[LDA] TiO2 (rutile), (111) thin film with 50% of the strain needed to lattice-match RuO2, C2/m structure, referred to ideal rutile axes a ≤ b (remark: the same calculation in PBEsol on the r2SCAN+rVV10 structure missed its lab check; its symmetry isn't settled): optical permittivity along a = 7.49, optical permittivity along b = 7.49, optical permittivity along c = 8.81
[r2SCAN ΔSCF on r2SCAN+rVV10 geometries] Si0.5Ge0.5(100)-(2×1) slab whose dimer atoms each carry one H, O atom (in C2H2F3O2; bonded to H and C) of reacted CF3COOH (turned into C2H2F3O2 (with H from the slab, on Si)), adsorbate coverage of 0.82 per nm² (remark: one random arrangement of the alloy; other products may be lower): core-level O 1s binding energy (from the vacuum level of the adsorbate-free surface, calibrated to one measured line) = 538.04 eV
[r2SCAN on HSE06 geometries] α-quartz silica in P3_221, N substituting for O adjacent to B substituting for Si, charge -1, spin 1/2, about C1 symmetry, nucleus: Si with 4 O at 1.58 to 1.63 Å, 3.71 Å from the atom with the most spin (remark: the isotropic part lacks core polarization): isotropic ²⁹Si hyperfine coupling a = -2.31 MHz, axial ²⁹Si hyperfine coupling b (A∥ = a + 2b) = -0.57 MHz
[r2SCAN+rVV10] TiCl4 on unpassivated, bare Ti(0001), molecular adsorbate, areal density 0.84 nm⁻² (remark: partly dissociated, with a bond stretched by over 18%; may include a change of the slab's magnetic state; the slab's magnetism is unchecked; the slab's magnetism is probably much exaggerated; at best metastable, as a reacted form is lower in r2SCAN+rVV10): deformation energy of the surface = 0.56 eV, deformation energy of the adsorbate = 5.07 eV, interaction energy of the deformed adsorbate and surface = -10.80 eV, nonlocal dispersion term of the adsorption energy = -0.66 eV, zero-point energy change on adsorption = 0.00 eV, highest harmonic wavenumber of the adsorbate = 283 cm-1
[ωB97M-V/SMD//B3LYP-D4] the second intermediate in the aqueous cleavage of the Si-N bond of SiF3-NHSi(OH)3 (a cluster model of silicon nitride) by HF with H3O⁺, 3 further explicit waters, etchant at 1 mol/L, its parts already together, associative path; at this point: adduct: Si-N Wiberg bond order (bond to the leaving group) = 0.46, intrinsic atomic orbital charge on the central Si = 2.07 e, intrinsic atomic orbital charge on the leaving N = -0.98 e
[r²SCAN] nickel monosilicide (NiSi) in Pnma, structure type MnP, b < a < c, biaxial tension with ε_xx = ε_yy and σ_zz = 0, z ⊥ (010) (remark: not well converged with the k-mesh, so an early peak may not be real): mean in-plane true stress (at 4% biaxial strain) = 3.22 GPa, mean in-plane true stress (at 6% biaxial strain) = 5.11 GPa, mean in-plane true stress (at 8% biaxial strain) = 7.10 GPa, mean in-plane true stress (at 10% biaxial strain) = 10.5 GPa, mean in-plane true stress (at 12% biaxial strain) = 14.4 GPa, mean in-plane true stress (at 14% biaxial strain) = 17.9 GPa
[HSE06 (relaxed in HSE06)] interstitial H in amorphous InGaZnO4 of low density (5.24 g/cm³), 168-atom sample no. 2, Fermi level at the conduction band minimum, against ½H2 (remark: a learned potential made the glass; the activation energy is too high, to judge by measurements): lowest formation energy plus long-range migration barrier (charge +1) = 0.44 eV
[HSE] O_i in a-In-Ga-Zn-O (In:Ga:Zn = 3:1:2), peroxo site (q = 0 geometry), O(1)–In 2.15/2.17 Å, O(2)–Zn 2.00 Å, O(2)–In 2.26 Å (remark: a learned potential made the glass; not checked against measurements, and a related check on crystals missed; one site in one model): transition level above valence band (0/-2) = 1.35 eV
[LC-ωPBE-D3(BJ)/SMD//B3LYP-D4] Si-N bond breaking by H2O in the water-solvated Si(OH)3-NHBH2 cluster model of SiBN, associative pathway in pure water, 3 extra explicit H2O (remark: this method missed its lab check; the change with temperature is unreliable; ωB97M-V's Si-N barriers are far below those from measured etch rates): log10 of the Eyring rate per bond in s⁻¹ (80 °C, in pure water) = -4.8, log10 of the Eyring rate per bond in s⁻¹ (160 °C, in pure water) = -3.2
[PBE0-D3(BJ)//ωB97X-D3(BJ)] unimolecular gas-phase decomposition of Zn(SiH3)2 to Zn(SiH3) + SiH3 (remark: not checked against measurements): bond dissociation energy at 0 K = 2.75 eV
[LDA on r2SCAN+rVV10 geometries] Y_Hf–V_O pair at the 180° domain wall lying in the (100) plane of the polar o-phase (Pca2₁) of HfO2, with the tetragonal pattern reversed and the polar layers in register, charge +1, defect at (0, 0, 0) and (0.25, -0.25, -0.25) of the non-polar parent's cell, 3-fold O site, one defect per 51 Å² of wall (remark: not checked against measurements; the defect changes its form as the wall passes; uncorrected for its images' field, which can attract the wall): size of its energy difference between the two domains = 0.159 eV
[transition-state theory on r2SCAN+rVV10 (no better than guessing on published processes)] bare molybdenum(110) versus amorphous SiO2, OH coverage 4.1 nm⁻², initial uptake of MoO2Br2 after the inhibitor aniline (100 Pa; a layer with a one-molecule gap in each cell wherever it stays), precursor partial pressure 10 Pa (remark: this method missed its lab check on sticking probabilities; first steps on ideal surfaces, not a film's selectivity; one patch of a glass that a learned potential made; the limits are for a further step that takes 1 s or no time; the slab has a lower form; this approach missed its lab check on selectivity; uptake on Mo(110) may be too high): lower limit of log10 of the uptake rate on Mo(110) over that on SiO2 (250 °C) = 2.2, lower limit of log10 of the uptake rate on Mo(110) over that on SiO2 (400 °C) = 2.8, lower limit of log10 of the uptake rate on Mo(110) over that on SiO2 (550 °C) = 3.2, upper limit of log10 of the uptake rate on Mo(110) over that on SiO2 (250 °C) = 4.6, upper limit of log10 of the uptake rate on Mo(110) over that on SiO2 (400 °C) = 4.7, upper limit of log10 of the uptake rate on Mo(110) over that on SiO2 (550 °C) = 4.7
[DD-RSH-CAM] ferroelectric orthorhombic hafnium oxide, N substituting for O, at the 4a Wyckoff position with 3 Hf + 1 O neighbours, average distance 2.21 Å: distance from the N atom to its nearest neighbour, Hf (charge -1) = 2.00 Å, displacement of the N atom from the lattice site (charge -1) = 0.04 Å
[PBE0-D3(BJ)//ωB97X-D3(BJ)] unimolecular decomposition of GeH3Cl(g) to GeH2Cl(g) and H(g) (remark: not checked against measurements): bond dissociation energy at 0 K = 3.37 eV
[CCSD(T)//ωB97X-D3(BJ)] gaseous Rh(PMe3), name: (trimethylphosphine)rhodium (remark: not checked against measurements; more diffuse functions might bind the anion more; the ion is at best metastable): adiabatic electron affinity = 0.58 eV, anion vertical detachment energy = 0.66 eV
[GGA-PBEsol] silicon carbide (SiC) in P6_3mc, 4H, uniaxial compressive stress along [2-1-10] (remark: not checked against measurements; in r2SCAN an instability sets in before the peak): ideal compressive strength (first peak of the true stress) = 125.6 GPa, engineering compressive strain at the peak stress = 19.2 %
[r2SCAN+rVV10] clean Ru(0001), reaction Ta(NMe2)5 → C10H29N5Ta* + H* (by C-H scission; Ta(NMe2)5 = pentakis(dimethylamido)tantalum) at a full inhibitor layer of aniline (bound by aniline → C6H6N* + ½ H2; 1.9 per nm²), in-plane cell area 1.57 nm²: Bader charge of the reacting Ru atom at the transition state = 0.01 e, Bader charge of the reacting C atom at the transition state = 0.55 e, Bader charge of the reacting H atom at the transition state = -0.21 e
[r2SCAN+rVV10] P42/nmc-phase Hf0.5Zr0.5O2 whose cation sites are 3.12% Ca and whose O sites are 1.56% vacant, the vacancies compensating the dopant, in-plane lattice fixed to the polar phase's (111) plane at +2% biaxial strain, most stable orientation of this phase, one Zr16Hf15CaO63 special quasirandom structure (remark: the tetragonal cell is distorted, and is tetragonal only on average): effective coordination number of Ca = 6.6, mean bond length of Ca = 2.329 Å, effective coordination number of Hf = 6.4, mean bond length of Hf = 2.125 Å, effective coordination number of Zr = 6.4, mean bond length of Zr = 2.147 Å
[scalar-relativistic MP2] an isolated pair of neutral C and Zn atoms, lowest electronic state found, head-on collision, by centre-of-mass energy (remark: not checked against measurements): distance of closest approach (at 1 eV) = 1.538 Å, distance of closest approach (at 3 eV) = 1.416 Å, distance of closest approach (at 10 eV) = 1.203 Å, distance of closest approach (at 30 eV) = 0.980 Å, distance of closest approach (at 100 eV) = 0.726 Å, distance of closest approach (at 300 eV) = 0.535 Å
[RPBE] O at the coincidence interface of Ru(0001) with β-Si3N4(0001), one solute atom per 1.58 nm², matched at 25:3 surface cells, rotated by 30°, Si3N4 strained by 2.6% and 2.6% (remark: the same calculation in r2SCAN missed its lab check; an idealized interface, with no sites tried inside the Si3N4): Rice-Wang change in the work of separation per solute atom (negative if embrittling) (solute on the Ru fracture surface) = -1.08 eV
[CCSD(T)//ωB97X-D3(BJ)] dissociative electron ionisation of an isolated WCl3 molecule giving neutral WCl2, Cl⁺ and 2 outgoing electrons (remark: not checked against measurements; a ground state's spin is unsure): thermochemical threshold energy at 0 K = 17.27 eV
[LAK + Boltzmann transport with a constant mean free path] GaZr2 in I4/mcm, cell and coordinates from the r²SCAN meta-GGA (remark: not checked against measurements): transverse orbital magnetoresistance Δρ/ρ (averaged over three axes, with field times mean free path at 100 T nm) = 3.1 %, transverse orbital magnetoresistance Δρ/ρ (averaged over three axes, with field times mean free path at 1000 T nm) = 56 %, longitudinal orbital magnetoresistance Δρ/ρ (averaged over three axes, with field times mean free path at 100 T nm) = 1.4 %, longitudinal orbital magnetoresistance Δρ/ρ (averaged over three axes, with field times mean free path at 1000 T nm) = 22 %
[GGA-PBEsol] Te solute atom at the [001] symmetric tilt Σ5 (310) grain boundary in face-centred cubic Cu, area per solute atom of 0.81 nm² (remark: only its sign in r2SCAN was checked against measurements): Rice-Wang change in the work of separation per solute atom (negative if embrittling) (solute at its most stable site on either fracture surface) = -1.96 eV
[r²SCAN] a-InGaZnO (In:Ga:Zn = 10:1:1), In atom (bonded to 5 O; 2.93 Å from the defect) at interstitial H (charge -1; as a hydroxyl; nearest metals In at 2.4 Å, In at 2.5 Å, In at 2.6 Å, In at 2.7 Å and In at 2.9 Å) (remark: such values missed their lab check, which had only other elements; a learned potential made the glass; the structure isn't a minimum in HSE06; it may ionize in a larger cell; metals trap two of the electrons, and in HSE06 such forms are almost never as stable as charge +1; includes a lasting rearrangement of the glass): quadrupole coupling C_Q of ¹¹⁵In = -204 MHz, field-gradient asymmetry η = 0.54